Simulation summary

| Compound | System | Theory | Remark | Result |
|---|---|---|---|---|
| c-indium oxide | Mn dopant on an In site, site In (C2), q = +1, 3 unpaired electrons, free-carrier scattering off, N$_{def}$ = 1×10²⁰/cm³, T = 300 K, relaxation-time approximation | HSE06 (partly with r²SCAN force constants) + T-matrix and Boltzmann transport | the same calculation in r2SCAN missed its lab check on dopants that give free carriers; the defect's scattering is probably a little low; leaves out scattering by the defect's spin or reorientation | 50% accumulation frequency of the lattice thermal conductivity 1.5 THz; phonon MFP Λ at κ$_{cum}$/κ$_L$ = 50% 120 nm |
| a free-standing (110) film of 6 cation layers cut from tetragonal (P42/nmc) HfO2 | indexed on a 3.6 × 3.6 × 5.2 Å cell, with 1 × (O replaced by NH) on each face per 26 Å² cell | HSE06 on r²SCAN+rVV10 geometries | not checked against measurements; the film left that phase as it relaxed, and what it became depends on the search; the bare film was held to its symmetry | ΔE$_{rxn}$ of the bare slab with NH$_3$, evolving H$_2$O, per O exchanged for NH (negative if exothermic) -0.320 eV |
| interstitial H near the interfaces of the HfO$_2$/SiO$_2$/Si(110) structure | 0.6 Å into Si from interface 1, upper Si(110)/SiO$_2$ interface, 1 Si bonds at q = +1, 1 Si bonds at q = -1 | TASK | one site in one model; its depth differs with its charge; the same calculation in HSE06 missed its lab check | thermodynamic transition level ε(+1/-1) relative to the Si valence band maximum 0.79 eV |
| bare (10$\bar{1}$0) surface of AlN | ordered monolayer of the amine C12H27N (R-NH2 → RNH2*, R = dodecyl), 2.59 molecules/nm², 2 per cell | rev-vdW-DF2 | this kind of calculation missed its lab check; protons moved, so the layer isn't quite the equation's product | monolayer height, measured from the uncoated surface's highest atom to the molecules' highest atom with H omitted 9.0 Å |